First-principles data

H at the Ir(111)/β-Si3N4(0001) coincidence interface, one impurity atom per 1.60 nm², near-coincidence match of 25:3 surface cells, in-plane rotation 30°, misfit accommodated by straining Si3N4 3.2% and 3.2%
functional: r²SCAN
remark: not checked against measurements; an idealized interface, with no sites tried inside the Si3N4
segregation energy from interstitial solution in bulk iridium to the energetically most favourable site (negative if bound): -2.00 eV